Simulation summary

crystal; symmetry; case; theory; remark; result; measured
CsAgMgTe2; I-4m2; +3% uniaxial strain along [100], other dimensions held; B3LYP; -; theoretical smallest valence-to-conduction band gap at the same k-point 2.775 eV; -
magnesium carbodiimide; P63/mmc; -; mBJ; -; theoretical smallest valence-to-conduction band gap at the same k-point 5.366 eV; -
ordered Cs0.5Rb0.5H2N; Pm; -; DD-r2SCANH; -; theoretical smallest valence-to-conduction band gap at the same k-point 5.237 eV; -
vacancy-ordered double perovskite Rb2TiCl6; Fm-3m; -; HSE06 hybrid DFT; -; theoretical smallest valence-to-conduction band gap at the same k-point 3.541 eV; -
Sb3ScSe2S2Te2; Cm; -; TASK; -; theoretical smallest valence-to-conduction band gap at the same k-point 1.274 eV; -
zinc-blende cadmium(II) sulfide; -; +2% uniaxial strain along [110], other dimensions held; DFT-LDA; -; theoretical smallest valence-to-conduction band gap at the same k-point 0.734 eV; unstrained CdS (sphalerite, F-43m): band gap 2.4 eV
ordered Cs0.5K0.5HBr2; I422; -; HSE06 hybrid DFT; -; theoretical smallest valence-to-conduction band gap at the same k-point 5.474 eV; -
ordered In0.6Al0.4As; R3m; -; r2SCAN50; -; theoretical smallest valence-to-conduction band gap at the same k-point 3.407 eV; -
PbCd2SeTe2; Cm; -; HSE06 hybrid DFT; -; theoretical smallest valence-to-conduction band gap at the same k-point 2.171 eV; -
ordered Sc0.25Ga0.25Al0.5N; R3m; +2.25% biaxial strain in the (0001) plane; LAK; -; theoretical smallest valence-to-conduction band gap at the same k-point 3.350 eV; -
chalcopyrite zinc tin diarsenide; -; -2.4% uniaxial strain along [001], other dimensions held; evGW0@r2SCAN; -; theoretical smallest valence-to-conduction band gap at the same k-point 0.721 eV; unstrained ZnSnAs2 (I-42d): band gap 0.67 eV
Sr2IrH5; I4mm; +2.4% uniaxial strain along [001]; GW (G₀W₀@HSE06); -; theoretical smallest valence-to-conduction band gap at the same k-point 1.937 eV; -
magnesium indium selenide; I-42m; +0.8% biaxial strain in the (110) plane; HISS; -; "theoretical smallest valence-to-conduction band gap at the same k-point 2.392 eV; elastic strain energy 0.811 meV atom⁻¹; average in-plane stress (tensile positive) 0.570 GPa"; -
PbPtWO6; P312; -; HSE06 hybrid DFT; -; theoretical smallest valence-to-conduction band gap at the same k-point 3.389 eV; -
SrLaAuSTe2; Cmcm; -0.8% biaxial strain in the (001) plane; r2SCAN meta-GGA; -; theoretical smallest valence-to-conduction band gap at the same k-point 1.135 eV; -
ordered Sr0.5Ca0.5PbTe0.5S1.5; Pm; -; HSE06 hybrid DFT; -; theoretical smallest valence-to-conduction band gap at the same k-point 2.237 eV; -
ordered In0.2Al0.8P0.2As0.8; R3m; +1% biaxial strain in the (0001) plane; r2SCAN meta-GGA; -; theoretical smallest valence-to-conduction band gap at the same k-point 1.568 eV; -
Cu2HgSnSTe3; Cm; at 1.5 GPa; HSE06 hybrid DFT; doubtful; theoretical smallest valence-to-conduction band gap at the same k-point 0.512 eV; -
B2NP; R3m; -; r2SCAN meta-GGA; -; theoretical smallest valence-to-conduction band gap at the same k-point 1.533 eV; -
HgBe3S2Se2; Pmm2; +1.6% biaxial strain in the (001) plane, other dimensions held; DFT-LDA; -; theoretical smallest valence-to-conduction band gap at the same k-point 1.479 eV; -
In3GaSe2S2; R3m; at 1.5 GPa; rVV10; -; theoretical smallest valence-to-conduction band gap at the same k-point 0.328 eV; -
ordered KNa0.5Li0.5Te0.5Se0.5; I212121; -; HSE06 hybrid DFT; -; theoretical smallest valence-to-conduction band gap at the same k-point 3.079 eV; -
In7NP6; I-4m2; -; DD-r2SCANH; -; theoretical smallest valence-to-conduction band gap at the same k-point 1.002 eV; -
BeHg3S2Se2; Fmm2; -; r2SCAN meta-GGA; -; theoretical smallest valence-to-conduction band gap at the same k-point 0.533 eV; -
Ba2AlVO6; Fm-3m; on the lattice of Sr2AlVO6; WC; -; theoretical smallest valence-to-conduction band gap at the same k-point 1.586 eV; -
InC3O6H3; R3m; -; DD-RSH-CAM; -; theoretical smallest valence-to-conduction band gap at the same k-point 6.798 eV; -
zirconium orthogermanate; I41md; on the lattice of ZrPbO4; DFT-LDA; -; theoretical smallest valence-to-conduction band gap at the same k-point 0.896 eV; -
rhombohedral antimony tritelluride; R-3m; +1.2% shear strain between [1-100] and [11-20]; WC; doubtful: the gap is so narrow that the bands may be crossed or inverted; theoretical smallest valence-to-conduction band gap at the same k-point 0.082 eV; -
lanthanum orthoantimonate; Cmmm; -; DFT-LDA; -; theoretical smallest valence-to-conduction band gap at the same k-point 1.401 eV; -
K2LaBiTe4; P2/m; -; HISS; -; theoretical smallest valence-to-conduction band gap at the same k-point 2.415 eV; -
TiGeO4; Pmn21; -; HSE06 hybrid DFT; -; theoretical smallest valence-to-conduction band gap at the same k-point 3.315 eV; -
ScAsO3; R3m; on the lattice of YAsO3; HSE06 hybrid DFT; -; theoretical smallest valence-to-conduction band gap at the same k-point 5.100 eV; -